We ran r2SCAN+rVV10 on wurtzite Al0.67Sc0.33N with La on 8.33% of the cation sites ((0001) film at -2% biaxial strain, one quasi-random Al28Sc16La4N48 cell) and found that its mean Born effective charge of Al (perpendicular to c) is 2.66 e, its mean Born effective charge of Al (along c) is 2.73 e, its mean Born effective charge of Sc (perpendicular to c) is 3.09 e, its mean Born effective charge of Sc (along c) is 3.28 e, its mean Born effective charge of La (perpendicular to c) is 3.86 e and its mean Born effective charge of La (along c) is 3.85 e.

When Al:HfO2 (polar Pca2_1, 12.5% cation substitution, adjacent cation planes ⊥ a filled in sequence, compensating vacancies on 3.12% of O sites) (fully relaxed Hf28Al4O62 supercell) is calculated with PBEsol, the mean static permittivity (at fixed strain) is 24.7, the static permittivity along the long axis a (at fixed strain) is 19.2, the static permittivity along b (at fixed strain) is 25.7 and the static permittivity along the polar axis c (at fixed strain) is 29.3.

We ran PW6B95-D3(BJ)//ωB97X-D3(BJ) on the reactant complex of the gas-phase abstraction WCl5 + CH3 → WCl4 + CH3Cl (triplet) (remark: not checked against measurements; strong spin-orbit coupling is left out) and found that its enthalpy at 298 K relative to the separated reactants is -23.8 kJ/mol.

We ran CCSD(T)//ωB97X-D3(BJ) on the gas-phase dissociation SiH3Ph → SiH2Ph + H (remark: not checked against measurements) and found that its bond dissociation energy at 0 K is 3.84 eV.

When a surface Al atom (bonded to 6 Ni and 4 Al, and to O of the adsorbate; level with the adsorbate-free surface's top heavy atom; one of 2 alike) beside intact adsorbed acetone on clean NiAl(110) (coverage 1.08 × 10¹⁴ cm⁻²) is calculated with RPBE ΔSCF on r2SCAN+rVV10 geometries (remark: its lab check passed, but had no case like this), the core-level Al 2p3/2 binding-energy shift (relative to the substrate's own line) is 0.42 eV.

We ran harmonic transition-state theory on r2SCAN+rVV10//rev-vdW-DF2 on CH3NC(CH3)NCH2(a) → CH3CNCH2(a) + CH3N(a), NiSi(111), Ni/Si termination (remark: the same calculation in rev-vdW-DF2 missed its lab check on barriers; the surface itself rearranges) and found that its log10 of the forward rate constant in s⁻¹ (200 °C) is 2.6, its log10 of the forward rate constant in s⁻¹ (300 °C) is 4.3, its log10 of the forward rate constant in s⁻¹ (400 °C) is 5.6, its log10 of the backward rate constant in s⁻¹ (300 °C, per site at unit coverages) is 0.4 and its log10 of the reaction probability per collision from the gas (300 °C) is 0.0.

We ran PBEsol on C incorporated on the Si sublattice in ScSi (scandium monosilicide) (Cmcm, No. 63) (remark: not checked against measurements) and found that its formation energy relative to that of C's most stable site (extreme Sc-rich limit, where a native defect costs no energy) is 0.00 eV, its formation energy relative to that of C's most stable site (extreme Si-rich limit, where a native defect costs no energy) is 2.02 eV and its formation energy relative to that of C's most stable site (chemical potentials midway between their two extremes) is 0.32 eV.

When a substitutional Cd impurity in Si (silicon) (lowest-energy structure taken separately for each charge) is calculated with HSE06, the change in formation energy at a hydrostatic volume change of -1.5% (charge -1, Fermi level at the valence band top) is 93 meV, the change in formation energy at a hydrostatic volume change of +1.5% (charge -1, Fermi level at the valence band top) is -93 meV, the change in formation energy at -2% biaxial strain in the (001) plane in the most favourable orientation (charge -1, Fermi level at the valence band top) is -27 meV, the change in formation energy at +2% biaxial strain in the (001) plane in the most favourable orientation (charge -1, Fermi level at the valence band top) is -413 meV, the change in formation energy at -1% strain under uniaxial stress along [110] in the most favourable orientation (charge -1, Fermi level at the valence band top) is -88 meV and the change in formation energy at +1% strain under uniaxial stress along [110] in the most favourable orientation (charge -1, Fermi level at the valence band top) is -104 meV.

We ran r2SCAN with HSE06 band edges on Si incorporated on the O sublattice in cubic yttrium oxide (Ia-3, No. 206) (remark: the host's gap may be too narrow) and found that its transition level above valence band (0/-2) is 4.81 eV and its transition level below conduction band (0/-2) is 0.85 eV.

We ran LAK ΔSCF on r2SCAN geometries on an O atom (neighbours Zn at 1.86 Å (which has 3 O), Zn at 1.90 Å (4 O), Zn at 1.94 Å (4 O); 3.28 Å from the defect) at an O vacancy (charge 0; the missing O was bonded to 1 In and 3 Zn; nearest metals In at 1.3 Å, Zn at 1.7 Å, Zn at 2.4 Å, Zn at 2.6 Å and Zn at 3.5 Å) in indium zinc oxide (amorphous, 1 In per 2 Zn) (remark: not checked against measurements; a learned potential made the glass) and found that its core-level O 1s binding-energy shift (relative to its element's mean in the defect-free film) is -0.34 eV.

When CH4 on bare alpha-MoO3(010) (coverage 0.77 × 10¹⁴ cm⁻², molecular state) is calculated with r2SCAN+rVV10, the deformation energy of the surface is 0.01 eV, the deformation energy of the adsorbate is 0.00 eV, the interaction energy of the deformed adsorbate and surface is -0.13 eV, the nonlocal dispersion term of the adsorption energy is -0.10 eV, the zero-point energy change on adsorption is 0.03 eV and the highest harmonic wavenumber of the adsorbate is 3156 cm-1.

When one Xe atom in fluorine-doped silicate glass (SiOF) with 7 at% F (Si36F8O68 supercell) (lowest-energy site in one cell, centered 3.3 Å from the nearest atom of the pristine glass, shortest contact Xe–F 3.36 Å) is calculated with PBE0-D3(BJ) on r2SCAN+rVV10 geometries (remark: not checked against measurements; the glass is a bond-switching model), the solution energy (from the free gas, negative if bound) is -0.35 eV.

We ran r2SCAN on Mo solute at the (10-12)[1-210] symmetrical tilt grain boundary in hcp Ru (Γ = 1/0.69 atoms/nm²) (remark: only its sign was checked against measurements) and found that its Rice-Wang change in the work of separation per solute atom (negative if embrittling) (solute at its most stable site on either fracture surface) is -0.10 eV and its change in the work of separation per area (solute at its most stable site on either fracture surface) is -0.02 J/m².

We ran transition-state theory on HSE06-D3(BJ)//r2SCAN+rVV10 on the reaction H* + H* → H2(g) (recombinative desorption) at two neighbouring atoms of a step's edge (Si-H and Si-H) on H-terminated 4H-SiC(000-1) with bilayer steps (A = 2.62 nm² per surface cell) (remark: r2SCAN+rVV10 missed its lab check on barriers; a spin crossing wasn't calculated) and found that its log10 of the rate constant of crossing the barrier in s⁻¹ (1100 °C) is 2.7, its log10 of the rate constant of crossing the barrier in s⁻¹ (1350 °C) is 4.6 and its log10 of the rate constant of crossing the barrier in s⁻¹ (1600 °C) is 5.9.

When the CsCl-type RuAl(110) / C54 TiSi2(001) junction (written from lowest layer to highest, supercell of 8:5 surface cells, strained by no more than 1.1%, each crystal's close-packed rows at 24° to those just beneath, a-axis shortest, c-axis longest) is calculated with r2SCAN (remark: this method missed its lab check; an idealized interface; it has moments that may be an artifact), the work of adhesion (between the lower RuAl and the upper TiSi2) is 4.06 J/m².

We ran transition-state theory on rev-vdW-DF2//r2SCAN+rVV10 on the reaction Ru(dmbd)(CO)3 → Ru(dmbd)(CO)2* + CO* (Ru(dmbd)(CO)3 = tricarbonyl(2,3-dimethylbutadiene)ruthenium) at a full inhibitor layer of trimethoxy(propyl)silane (bound by Si(nPr)(OMe)3 → SiC5H13O2* + CH3O*; 1.7 per nm²) on clean TiN(100) (A = 1.78 nm², P = 10 Pa) (remark: not checked against measurements; an unconfirmed saddle; its electronic state is in doubt; with estimated vibrations) and found that its Arrhenius activation energy of the reaction from the adsorbed state (250 °C) is 1.57 eV, its log10 of the rate constant of the reaction from the adsorbed state in s⁻¹ (250 °C) is -3.4 and its log10 of the forward rate per site in s⁻¹, ignoring the reverse reaction (250 °C) is -14.0.